Zn2HgS2Te (Cm), on the lattice of Cd2HgS2Te by CAM-B3LYP -> calculated band-gap energy 3.4 eV